First-principles data

| Compound | Space group | Case | Method | Remark | Result |
|---|---|---|---|---|---|
| BaSrMgTaO$_{6}$ | F$\bar{4}$3m, no. 216 | zirconium incorporated on the strontium sublattice ($\mathrm{Zr_{Sr}}$), 1 out of 4 | r2SCAN | doubtful: the result may have an error that comes from the set-up or the analysis | average distance from the dopant site to its 12 nearest neighbors 2.703 Å |
| perovskite BaSnO$_{3}$ | - | tungsten incorporated on the barium sublattice ($\mathrm{W_{Ba}}$), 1 out of 7 | r2SCAN | doubtful: the result may have an error that comes from the set-up or the analysis | average distance from the dopant site to its 12 nearest neighbors 2.845 Å |
| Ba$_{4}$In$_{2}$O | I4$_{1}$/amd, no. 141 | silicon incorporated on the indium sublattice ($\mathrm{Si_{In}}$), 1 out of 8 | r2SCAN | doubtful: the result may have an error that comes from the set-up or the analysis | average distance from the dopant site to its 12 nearest neighbors 3.728 Å |
| In | I4/mmm | Ni substituting for In, 1 in 32 | PBEsol | doubtful: a label or description may not fit the structure that was computed | average distance from the dopant site to its 12 nearest neighbors 3.263 Å |
| ordered Sr$_{0.7}$Ca$_{0.3}$ | C2/m, no. 12 | scandium incorporated on the strontium sublattice ($\mathrm{Sc_{Sr}}$) (site 3 of 4), with 14.3% scandium | r2SCAN | - | average distance from the dopant site to its 12 nearest neighbors 3.893 Å; volumetric strain based on volume per atom -7.862 % |
| Ag$_{9}$Zn$_{2}$Ga | P4/mmm, no. 123 | cadmium incorporated on the zinc sublattice ($\mathrm{Cd_{Zn}}$), 1 out of 4 | r2SCAN | - | average distance from the dopant site to its 12 nearest neighbors 2.907 Å; volumetric strain based on volume per atom 1.522 % |
| Ni$_{3}$Sb | Pm$\bar{3}$n, no. 223 | bismuth incorporated on the antimony sublattice ($\mathrm{Bi_{Sb}}$), 1 out of 8 | r2SCAN | doubtful: the cells may differ in a second way, such as a distortion that only some of them made, so their differences needn't come from the stated change | average distance from the dopant site to its 12 nearest neighbors 2.716 Å; volumetric strain based on volume per atom 1.151 % |
| Au$_{2}$Cu | I4/mmm, no. 139 | nickel incorporated on the gold sublattice ($\mathrm{Ni_{Au}}$), 1 out of 18 | r2SCAN | - | average distance from the dopant site to its 12 nearest neighbors 2.760 Å; volumetric strain based on volume per atom -1.581 % |
| vacancy-ordered double perovskite Rb2PdI6 | - | Ba dopant on a Rb site (Ba_{Rb}), site fraction 1/8 | r2SCAN | - | average distance from the dopant site to its 12 nearest neighbors 3.895 Å; volumetric strain based on volume per atom -1.903 % |
| Mg$_{2}$AuIn | P4/mmm, no. 123 | germanium incorporated on the indium sublattice ($\mathrm{Ge_{In}}$), 1 out of 8 | r2SCAN | - | average distance from the dopant site to its 12 nearest neighbors 3.133 Å; volumetric strain based on volume per atom -2.120 % |
| NbRh | Pmma, no. 51 | cobalt incorporated on the rhodium sublattice ($\mathrm{Co_{Rh}}$) (site 2 of 2), 1 out of 12 | r2SCAN | doubtful: the cell, or its vacuum, may be too small for this result | average distance from the dopant site to its 12 nearest neighbors 2.777 Å |
| PtZn$_{7}$ | Fm$\bar{3}$m, no. 225 | palladium incorporated on the platinum sublattice ($\mathrm{Pd_{Pt}}$), with 25% palladium | r2SCAN | doubtful: the k-mesh, or the interpolation on it, may be too coarse | average distance from the dopant site to its 12 nearest neighbors 2.705 Å |
| L12 TiAl$_{3}$ | Pm$\bar{3}$m, no. 221 | ruthenium incorporated on the titanium sublattice ($\mathrm{Ru_{Ti}}$), with 25% ruthenium | r2SCAN | - | average distance from the dopant site to its 12 nearest neighbors 2.856 Å; volumetric strain based on volume per atom 0.444 % |
| PtAg3 | Pm-3m | Ga substituting for Ag, 1 in 24 | r2SCAN | - | average distance from the dopant site to its 12 nearest neighbors 2.825 Å; volumetric strain based on volume per atom -0.425 % |
| Mg$_{2}$Ga | P6$_{3}$/mmc, no. 194 | calcium incorporated on the magnesium sublattice ($\mathrm{Ca_{Mg}}$), 1 out of 36 | r2SCAN | - | average distance from the dopant site to its 12 nearest neighbors 3.278 Å; volumetric strain based on volume per atom 1.696 % |
| perovskite SrFeO$_{3}$ | - | scandium incorporated on the strontium sublattice ($\mathrm{Sc_{Sr}}$), 1 out of 7 | PBEsol | doubtful: the result may have an error that comes from the set-up or the analysis | average distance from the dopant site to its 12 nearest neighbors 2.561 Å |
| Ni$_{3}$In | Pm$\bar{3}$m, no. 221 | silicon incorporated on the nickel sublattice ($\mathrm{Si_{Ni}}$), 1 out of 24 | PBEsol | - | average distance from the dopant site to its 12 nearest neighbors 2.581 Å; volumetric strain based on volume per atom 0.451 % |